When a Pca2_1 ZrO₂ (100) slab in vacuum (5 cation layers) (polar axis c, bare) is calculated with one-shot HSE06 on r²SCAN+rVV10 orbitals and geometries (remark: not checked against measurements), the energy of the crystal that it was cut from relative to the bulk monoclinic (P21/c) phase is 62.4 meV per cation.

When a free-standing (001) film of 6 cation layers cut from polar orthorhombic (Pca21) Hf0.5Zr0.5O2 (polar axis c, Hf and Zr in alternate planes, with 2 HCl taken up on each face per 26 Å² cell, faces named by its polarization as cut) is calculated with HSE06 on r²SCAN+rVV10 geometries (remark: not checked against measurements), the energy of the crystal that it was cut from relative to the bulk monoclinic (P21/c) phase is 67.1 meV per cation.

When an isolated HfO₂(111) slab of 3 cation planes built from the cubic P4̄3m phase (bare, held to its symmetry) is calculated with LDA on r²SCAN+rVV10 geometries (remark: not checked against measurements), the energy of the crystal that it was cut from relative to the bulk monoclinic (P21/c) phase is 127.7 meV per cation.